Heusler ScPd2In (Fm-3m) by DFT (r2SCAN) -> heat of formation -0.88 eV per atom
SrFeO(BO3) (#174) by DFT (r2SCAN) -> calculated bandgap 1.52 eV
RbFe2O3(OH) (#40) by DFT-PBE -> total magnetic moment per atom 0.00 μB/atom
UO(OH)Cl·H2O (#1) by r²SCAN+rVV10 (remark: the magnetic order is undecided) -> total magnetic moment per atom 0.25 μB/atom
BaPuO3 (Pm-3m) by hybrid DFT (HSE06) -> calculated smallest direct gap 3.69 eV
Ti2NiAs (Pmn21) by DFT-PBE -> heat of formation -0.68 eV per atom
Cs2LiSbBr6 (Fm-3m) by DD-RSH-CAM with spin-orbit coupling -> calculated bandgap 3.88 eV
K2CoO3 (Cmcm) by DFT (r2SCAN) -> density 2.57 g cm⁻³, energy of cohesion 3.81 eV per atom